DFT results

hexagonal Ta2AlC (P6_3/mmc), H bound to the Al vacancy
functional: r²SCAN+rVV10 on rescaled r²SCAN geometries
remark: not checked against measurements
base-10 logarithm of the number of vacancies per host atom needed to bind half of the hydrogen atoms at 100 °C: -16.4
base-10 logarithm of the number of vacancies per host atom needed to bind half of the hydrogen atoms at 400 °C: -9.2
base-10 logarithm of the number of vacancies per host atom needed to bind half of the hydrogen atoms at 800 °C: -5.8